Simulation summary

When a surface Mo atom (bonded to O and 10 Mo, and to O of the adsorbate; 1.1 Å below the adsorbate-free surface's top heavy atom) beside intact adsorbed tBuCOOH on Mo(110), with half a layer of O in threefold hollows (2×1) (coverage 0.89 per nm²) is calculated with r²SCAN+rVV10, the d(Mo–O) is 2.11 Å, the length of the shortest molybdenum–molybdenum bond is 2.60 Å, the longest Mo-Mo bond distance is 3.20 Å and the surface–adsorbate Mo–O bond length is 2.22 Å. We ran r²SCAN+rVV10 on a Mo atom (bonded to O and 4 Cl, and to O of the surface) of intact adsorbed MoOCl4 on Ru(0001)-(2×2) with 0.25 ML of O in hcp sites (adsorption density 0.99 nm⁻²) (remark: at best metastable, as a reacted form is lower) and found that its d(Mo–O) is 1.74 Å, its shortest Mo-Cl bond distance is 2.29 Å, its largest bonded Mo–Cl distance is 2.65 Å, its adsorbate–surface Mo–O bond length is 2.06 Å and its height relative to the topmost heavy atom of the surface before adsorption is 1.5 Å.